Computed values

compound, case, method, mean oxygen-17 NMR chemical shift [ppm], largest ¹⁷O CSA span [ppm]
monoclinic AlNbO4, element: O, "GIPAW in r²SCAN-L, on the structure from r²SCAN", 313, 630